DFT results

## an O vacancy with added N near the interface of amorphous Al2O3 on amorphous In3GaZn2O8, 0.4 Å into the amorphous Al2O3 from interface 2
HISS results
remark: one site in one model; a nearby site is lower; a lower state of another sort isn't counted; includes a wider rearrangement of the stack; a lower structure may be missing; not checked against measurements
passivation reaction energy referenced to N2 molecules, with the Fermi level at mid-gap of amorphous In3GaZn2O8 (negative = exothermic): 1.26 eV
defect passivation energy using NH3 precursor, 3/2 H2 released, mid-gap Fermi level of amorphous In3GaZn2O8 (negative = energy released): 2.48 eV

## oxygen-vacancy–nitrogen complex near the interface of an amorphous HfO2 film on amorphous InGa3Zn2O8, distance from interface 1 into the amorphous HfO2: 5.8 Å
HSE06 results
remark: one site in one model; a lower structure may be missing; includes a wider rearrangement of the stack; not checked against measurements
passivation reaction energy referenced to N2 molecules, with the Fermi level at mid-gap of amorphous InGa3Zn2O8 (negative = exothermic): 1.01 eV
defect passivation energy using NH3 precursor, 3/2 H2 released, mid-gap Fermi level of amorphous InGa3Zn2O8 (negative = energy released): 2.13 eV

## an O vacancy with added N near the interface of amorphous HfO2 on amorphous In2O3, 0.0 Å into the amorphous HfO2 from interface 1
HISS results
remark: one site in one model; a lower structure may be missing; includes a wider rearrangement of the stack; not checked against measurements
passivation reaction energy referenced to N2 molecules, with the Fermi level at mid-gap of amorphous In2O3 (negative = exothermic): 1.14 eV
defect passivation energy using NH3 precursor, 3/2 H2 released, mid-gap Fermi level of amorphous In2O3 (negative = energy released): 2.37 eV